Calculated properties

With PBEsol, we obtain for the (100) surface of Pd2GeSi (Pmn21) (5.2 Å film) a work function of 4.59 eV.
With PBEsol, we obtain for the (100) surface of Hf4AuZn (C2/m) (22.7 Å film) a work function of 4.11 eV.
Calculations on the (11-20) surface of GaAlPSb (R3m) (6.2 Å film) with PBEsol yield a work function of 5.03 eV.
Calculations on the (11-20) surface of Ti2AlC MAX phase (P63/mmc) (4.6 Å film) with PBEsol yield a work function of 3.78 eV.
With PBEsol, we obtain for a CoPt(001) slab (#12) (8.8 Å thick film) a work function of 5.36 eV.
Calculations on a (111) film of elemental silver (around 12 angstroms thick, outermost silver swapped out for gold) with PW91 yield a work function of 4.99 eV.
Calculations on the (001) surface of Fe2As (P4/nmm) (17.3 Å film) with revPBE yield a work function of 3.70 eV.
Calculations on a lutetium monosulfide(10-10) slab (#194) (9.4 Å thick film) with BLYP yield a work function of 3.31 eV.
With PBEsol, we obtain for an ordered Zr0.25Hf0.75O2(100) slab (#65) (3.4 Å thick film) a work function of 5.88 eV.
With PBE, we obtain for a HfTiGeSi3(100) slab (#5) (4.3 Å thick film) a work function of 4.19 eV.
With PBEsol, we obtain for a nickel monosilicide(001) slab (#59) (18.7 Å thick film) a work function of 4.59 eV. As measured, NiSi (Pnma) has a work function of 4.82 eV.
Calculations on a (001) film of Na2CuInP2 (around 7 angstroms thick, outermost sodium swapped out for mercury) with r²SCAN+D3(BJ) yield a work function of 5.09 eV.
With r²SCAN, we obtain for a NaTh3(111) slab (#221) (8.6 Å thick film) a work function of 3.50 eV.
Calculations on a (0001) film of Cu3Sn (around 8 angstroms thick, outermost tin swapped out for rhodium) with PBEsol yield a work function of 4.93 eV.
Calculations on the (010) surface of WMo (Imma) (6.7 Å film) with PBE yield a work function of 4.89 eV.
Calculations on a marcasite-type nickel diantimonide(001) slab (9.7 Å thick film) with LDA yield a work function of 4.71 eV.